| Crystal | Symmetry | Theory | Mean atomic volume [Å^3/atom] |
|---|---|---|---|
| Ge3SnO8 | Pmmm | rigid-ion Morse (force field) | 10.0 |
| Zn3IrSn8 | Pm-3m | optB88-vdW | 24.9 |